First-principles data

Q: What does PBEsol give for neutral Mn on the vanadium site (Mn(V)) in VMnO4 (Cmmm) (24-atom host supercell)?
A: The density of states within about 0.4 eV of the Fermi energy is 0.411 states/eV per atom, the spin polarization around the Fermi energy is -24.43 %, the total spin magnetic moment of the cell is 14.77 μB and the max. atomic spin moment m_s is 2.306 μB.

Task: estimate the LDA result for a neutral vacancy on the Nb sublattice (V(Nb)) in a sheet of niobium disulphide (36-atom host supercell).
Answer: density of states within about 0.4 eV of the Fermi energy 0.425 states/eV per atom

Q: What does AM05 give for CoRu2Mo (P4/mmm)?
A: The density of states within about 0.4 eV of the Fermi energy is 0.858 states/eV per atom.

Q: What does PBE give for MoTi3Si8 (C2)?
A: The density of states within about 0.4 eV of the Fermi energy is 0.424 states/eV per atom.